Calculated properties

## Ga3AlP4 (P-43m), Se_P defect, chemically ordered alloy
r2SCAN with HSE06 band edges results
remark: a further charge may be stable; this method missed its lab check
maximum stable charge state: 1 e
lower end of the stable charge-state range: 0.00 e

## fluorinated monoclinic HfO2(-111), with 18.3 F per nm², top Hf atom (originally bonded to 6 F; already out on the surface, 6.3 Å from its lattice site) carrying 1 tfac (the surface has 1 F fewer; tfac = trifluoroacetylacetonate), in a rebuilt form of the surface, 1.31 nm² cell
r2SCAN+rVV10 results
remark: the surface has many rebuilt forms, and lower ones may exist; the surface is metastable, as it has a lower form
atoms-in-molecules (AIM) Bader charge of Hf: 2.85 e
Q_Bader(ligands, total): -0.56 e
distance the Hf atom is displaced outwards: -0.13 Å
shortest hafnium–surface bond length: 2.06 Å
number of surface bonds retained by the Hf atom: 3